DFT results

According to PBEsol, a (001)-oriented surface of SnGe (Pmma) (6.2 Å thick hydrogen-passivated film) has an electron affinity of 4.3 eV.